With HSE06 with spin–orbit coupling, we obtain for electron carriers in BiSr2 (I4/mmm, no. 139) a thermopower at 600 K for a doping level of 1e+18 cm⁻³ of -15 μV/K, a thermopower at 600 K for a doping level of 1e+19 cm⁻³ of -17 μV/K, a thermopower at 600 K for a doping level of 1e+20 cm⁻³ of -33 μV/K and a thermopower at 600 K for a doping level of 1e+21 cm⁻³ of -49 μV/K.

With r2SCAN with spin–orbit coupling, we obtain for electron carriers in 1T-HfS2 (remark: The undoped crystal's own electrons and holes change the coefficient by 10 μV/K or more up to 10¹⁸ per cm³ at 900 K, and the second set's often at heavier doping and lower temperature too. Those values hang on the gap, and on giving electrons and holes the same relaxation time. r2SCAN usually makes a gap too narrow. HSE06 gives these bands a gap of 1.84 eV) a thermopower at 600 K for a doping level of 1e+18 cm⁻³ of -707 μV/K, a thermopower at 600 K for a doping level of 1e+19 cm⁻³ of -509 μV/K, a thermopower at 600 K for a doping level of 1e+20 cm⁻³ of -315 μV/K and a thermopower at 600 K for a doping level of 1e+21 cm⁻³ of -140 μV/K.

Calculations on electron carriers in langasite-type Ba3Ga2Ge4O14 with HSE06 with spin–orbit coupling yield a thermopower at 600 K for a doping level of 1e+18 cm⁻³ of -456 μV/K, a thermopower at 600 K for a doping level of 1e+19 cm⁻³ of -262 μV/K and a thermopower at 600 K for a doping level of 1e+20 cm⁻³ of -100 μV/K.

Calculations on p-type conduction in AlCaFO4Si (C2/c, no. 15) with r2SCAN with spin–orbit coupling yield a thermopower at 600 K for a doping level of 1e+18 cm⁻³ of 783 μV/K, a thermopower at 600 K for a doping level of 1e+19 cm⁻³ of 585 μV/K, a thermopower at 600 K for a doping level of 1e+20 cm⁻³ of 388 μV/K and a thermopower at 600 K for a doping level of 1e+21 cm⁻³ of 204 μV/K.

With r2SCAN with spin–orbit coupling, we obtain for p-type conduction in SSeZn2 (R3m, no. 160) a thermopower at 600 K for a doping level of 1e+18 cm⁻³ of 574 μV/K, a thermopower at 600 K for a doping level of 1e+19 cm⁻³ of 379 μV/K, a thermopower at 600 K for a doping level of 1e+20 cm⁻³ of 208 μV/K and a thermopower at 600 K for a doping level of 1e+21 cm⁻³ of 90 μV/K.

With HSE06 with spin–orbit coupling, we obtain for p-type conduction in Ca3Ga2P4 (C2/c, no. 15) a thermopower at 600 K for a doping level of 1e+18 cm⁻³ of 465 μV/K, a thermopower at 600 K for a doping level of 1e+19 cm⁻³ of 271 μV/K and a thermopower at 600 K for a doping level of 1e+20 cm⁻³ of 113 μV/K.

Calculations on p-type conduction in Ba3O7Ti2 (Fmm2, no. 42) with HSE06 with spin–orbit coupling yield a thermopower at 600 K for a doping level of 1e+18 cm⁻³ of 841 μV/K, a thermopower at 600 K for a doping level of 1e+19 cm⁻³ of 643 μV/K, a thermopower at 600 K for a doping level of 1e+20 cm⁻³ of 444 μV/K and a thermopower at 600 K for a doping level of 1e+21 cm⁻³ of 246 μV/K.

Calculations on p-type conduction in Au3Sb4Y3 (I-43d, no. 220) with HSE06 with spin–orbit coupling yield a thermopower at 600 K for a doping level of 1e+18 cm⁻³ of 698 μV/K, a thermopower at 600 K for a doping level of 1e+19 cm⁻³ of 504 μV/K, a thermopower at 600 K for a doping level of 1e+20 cm⁻³ of 308 μV/K and a thermopower at 600 K for a doping level of 1e+21 cm⁻³ of 126 μV/K.

With HSE06 with spin–orbit coupling, we obtain for p-type conduction in AgBaSe2TeY (Cmcm, no. 63) a thermopower at 600 K for a doping level of 1e+18 cm⁻³ of 530 μV/K, a thermopower at 600 K for a doping level of 1e+19 cm⁻³ of 335 μV/K, a thermopower at 600 K for a doping level of 1e+20 cm⁻³ of 160 μV/K and a thermopower at 600 K for a doping level of 1e+21 cm⁻³ of 48 μV/K.

Calculations on electron carriers in Ca6OSi2 (Fm-3m, no. 225) with HSE06 with spin–orbit coupling yield a thermopower at 600 K for a doping level of 1e+18 cm⁻³ of -461 μV/K, a thermopower at 600 K for a doping level of 1e+19 cm⁻³ of -270 μV/K, a thermopower at 600 K for a doping level of 1e+20 cm⁻³ of -108 μV/K and a thermopower at 600 K for a doping level of 1e+21 cm⁻³ of -57 μV/K.

Calculations on electron carriers in AsKO2 (Pbcm, no. 57) with HSE06 with spin–orbit coupling yield a thermopower at 600 K for a doping level of 1e+18 cm⁻³ of -787 μV/K, a thermopower at 600 K for a doping level of 1e+19 cm⁻³ of -589 μV/K, a thermopower at 600 K for a doping level of 1e+20 cm⁻³ of -391 μV/K and a thermopower at 600 K for a doping level of 1e+21 cm⁻³ of -198 μV/K.

With r2SCAN with spin–orbit coupling, we obtain for holes in Li2ZnGeS4 (Pc) a thermopower at 600 K for a doping level of 1e+18 cm⁻³ of 695 μV/K, a thermopower at 600 K for a doping level of 1e+19 cm⁻³ of 498 μV/K, a thermopower at 600 K for a doping level of 1e+20 cm⁻³ of 306 μV/K and a thermopower at 600 K for a doping level of 1e+21 cm⁻³ of 140 μV/K.

Calculations on holes in W2Se3S (P-6m2) with r2SCAN with spin–orbit coupling (remark: The undoped crystal's own electrons and holes change the coefficient by 10 μV/K or more up to 10¹⁸ per cm³ at 600 K and up to 10¹⁹ at 900 K, and the second set's often at heavier doping and lower temperature too. Those values, of which some even have their sign reversed, hang on the gap, and on giving electrons and holes the same relaxation time. r2SCAN usually makes a gap too narrow. HSE06 gives these bands a gap of 0.77 eV) yield a thermopower at 600 K for a doping level of 1e+18 cm⁻³ of 416 μV/K, a thermopower at 600 K for a doping level of 1e+19 cm⁻³ of 418 μV/K, a thermopower at 600 K for a doping level of 1e+20 cm⁻³ of 226 μV/K and a thermopower at 600 K for a doping level of 1e+21 cm⁻³ of 64 μV/K.

Calculations on electron carriers in Cl3NbSe (P2/c, no. 13) with r2SCAN with spin–orbit coupling (remark: The undoped crystal's own electrons and holes change the coefficient by 10 μV/K or more up to 10¹⁹ per cm³ at 900 K, and the second set's often at heavier doping and lower temperature too. Those values hang on the gap, and on giving electrons and holes the same relaxation time. r2SCAN usually makes a gap too narrow. HSE06 gives these bands a gap of 1.81 eV) yield a thermopower at 600 K for a doping level of 1e+18 cm⁻³ of -684 μV/K, a thermopower at 600 K for a doping level of 1e+19 cm⁻³ of -486 μV/K, a thermopower at 600 K for a doping level of 1e+20 cm⁻³ of -290 μV/K and a thermopower at 600 K for a doping level of 1e+21 cm⁻³ of -103 μV/K.

With HSE06 with spin–orbit coupling, we obtain for electron carriers in AgInO8W2 (P2/c, no. 13) a thermopower at 600 K for a doping level of 1e+18 cm⁻³ of -791 μV/K, a thermopower at 600 K for a doping level of 1e+19 cm⁻³ of -592 μV/K, a thermopower at 600 K for a doping level of 1e+20 cm⁻³ of -394 μV/K and a thermopower at 600 K for a doping level of 1e+21 cm⁻³ of -196 μV/K.

With HSE06 with spin–orbit coupling, we obtain for p-type conduction in IrSb2 (P21/c, no. 14) a thermopower at 600 K for a doping level of 1e+18 cm⁻³ of 591 μV/K, a thermopower at 600 K for a doping level of 1e+19 cm⁻³ of 397 μV/K, a thermopower at 600 K for a doping level of 1e+20 cm⁻³ of 207 μV/K and a thermopower at 600 K for a doping level of 1e+21 cm⁻³ of 80 μV/K.